DFT results

(1 1 0) orthorhombic V₂SiO₄ surface (space group Pnma), outermost layer 2 O, subsurface SiO, O, V and 2 V, from the bulk band edges by HSE06 hybrid DFT → E_vac − E_VBM 5.18 eV